Computed values

| compound | symmetry | case | functional | remark | result |
|---|---|---|---|---|---|
| TaN | P-62m | Si in solid solution, rich limits set by the pure elements or spontaneous vacancies, ignoring other compounds | RPBE on r²SCAN geometries | not checked against measurements; may not be converged with the cell's size; this route is in doubt | equilibrium activation energy for diffusion by the interstitial mechanism, relative to its most stable site (Ta-rich limit) 6.80 eV; equilibrium activation energy for diffusion by the interstitial mechanism, relative to its most stable site (N-rich limit) 8.77 eV |
| Ta2N | P-31m | Ge on Ta's site, rich limits set by the pure elements or spontaneous vacancies, ignoring other compounds | optB86b-vdW on r²SCAN geometries | not checked against measurements | Ge impurity formation energy in the Ta-rich limit, referenced to bulk Ge 3.20 eV; Ge impurity formation energy in the N-rich limit, referenced to bulk Ge 1.65 eV |
| NH3-mediated hydrolytic cleavage of the Si–H bond of SiH3-H in water | - | 3 further explicit waters, etchant at 1 mol/L, associative path | LC-ωPBE-D3(BJ)/SMD//B3LYP-D4 | this method missed its lab check; in ωB97M-V/SMD it lies below a neighboring minimum, so is no barrier from that side | free energy of the H-transfer transition state TS3 relative to the isolated reactants at 25 °C 79.2 kJ/mol |
| palladium adatom on niobium (110) | - | - | RPBE | the same calculation in r2SCAN+rVV10 missed its lab check on metal adatoms | adsorption energy relative to the free atom (negative = bound) -3.993 eV |
| oxidation of the Si-Si bond in the Si(OH)3-Si(SiH3)(GeH3)2 cluster (a model for SiGe) by CH3C(O)OOH in aqueous medium | - | 3 further explicit waters, etchant at 1 mol/L, multistep oxidation | LC-ωPBE-D3(BJ)/SMD//B3LYP-D4 | this method missed its lab check | G_rel of the reactant complex (RC) at 25 °C, with the infinitely separated reactants set to zero 11.9 kJ/mol; first transition-state free energy with respect to infinitely separated reactants (silicon–oxygen bond formation and hydrogen transfer, 25 °C) 74.4 kJ/mol; Gibbs free energy of the first intermediate (adduct) relative to the separated reactants at 25 °C 70.9 kJ/mol; G(INT2, adduct) − G(separated reactants) at 25 °C 45.7 kJ/mol; free-energy level of the third transition state relative to the separated reactants, Si-O bond making with Si-Si and O-O scission and H transfer, 25 °C 85.0 kJ/mol; ΔG(separated reactants → product complex) at 25 °C -502.5 kJ/mol |
| titanium-doped HfO2 in the polar Pca2_1 phase, Ti on 6.25% of cation sites | - | (111) film at -2% biaxial strain, one quasi-random Hf30Ti2O64 cell, uniform polarization reversal with the polar and spacer layers swapping roles | DFT (PBEsol) | not checked against measurements | transition-state energy for polarization switching, relative to the initial polar state 59.6 meV per formula unit; ΔE between final and initial polarization states, E_final − E_initial, with dopants kept on their original sites 0.0 meV per formula unit; switched charge density along c divided by two (P_s) 59.5 μC/cm² |
| alpha-Al2O3 | R-3c | Mg on Al's site next to Si on Al's site, charge +1, spin 1/2, about C1 symmetry, nucleus: Al with 6 O at 1.83 to 2.05 Å, 2.05 Å from the atom with the most spin | r²SCAN on HSE06 geometries | the isotropic part lacks core polarization | isotropic hyperfine parameter a for ²⁷Al -8.58 MHz; ²⁷Al anisotropic hyperfine constant b (A∥ = a + 2b) 0.58 MHz |
| polar Pca2₁ phase of ZrO2 with 3.12 cat.% Sc and Cl on 1.56% of anion sites | - | stress-free, one quasi-random Zr31ScO63Cl cell, uniform polarization reversal with oxygen crossing the cation planes, through Pbcm | r²SCAN+rVV10 | - | volume per cation site at the transition state 33.36 Å³; computed band gap E_g (at the transition state) 4.38 eV |
| hexagonal La2O3 | P-3m1 | Al on La's site next to N on O's site, charge +2, spin 1/2, on the O site with 4 La at a mean 2.39 Å, about C1 symmetry, nucleus: Al with 3 O at 1.78 Å and 1 N at 1.94 Å, part of the defect, 1.94 Å from the atom with the most spin | HSE06 hybrid DFT | the isotropic part lacks core polarization | isotropic hyperfine parameter a for ²⁷Al -25.4 MHz; ²⁷Al anisotropic hyperfine constant b (A∥ = a + 2b) 1.46 MHz |
| gas-phase protolysis WH(NH2)Cp2 + NH3 → W(NH2)2Cp2 + H2 | - | - | ωB97M-V//ωB97X-D3(BJ) | - | κ_Eckart (highest TS, 100 °C) 3.3; κ_Eckart (highest TS, 200 °C) 2; κ_Eckart (highest TS, 300 °C) 1.6; κ_Eckart (highest TS, 400 °C) 1.4 |
| aqueous Si–N bond breaking in Si(OH)3–N(SiH3)2 (model cluster for silicon nitride) by HOAc | - | 3 further explicit waters, etchant at 1 mol/L, associative path | r²SCAN-D4/SMD//B3LYP-D4 | this method missed its lab check | G_rel of the reactant complex (RC) at 25 °C, with the infinitely separated reactants set to zero 10.3 kJ/mol; ΔG‡(TS1) vs. separated reactants (Si–O formation, 25 °C) 71.9 kJ/mol; Gibbs free energy of the intermediate (adduct) relative to the separated reactants at 25 °C 45.1 kJ/mol; Gibbs free energy of TS2 (Si–N bond cleavage) relative to the separated reactants at 25 °C 47.3 kJ/mol; ΔG(separated reactants → product complex) at 25 °C 0.9 kJ/mol |
| the reactant complex of the gas-phase protolysis MoO2I2 + H2O2 → MoO2(OOH)I + HI | - | singlet | ωB97X-D3(BJ) | - | r_Mo–I (bond cleaved in the reaction) 2.61 angstrom; Mayer bond order (MBO) of the Mo–I bond cleaved during the reaction 1.06; r_H–O (bond cleaved in the reaction) 0.97 angstrom; Mayer bond order (MBO) of the H–O bond cleaved during the reaction 0.95; Mo–O separation for the bond created by the reaction 2.56 angstrom; MBO of the Mo–O bond that forms in the reaction 0.24 |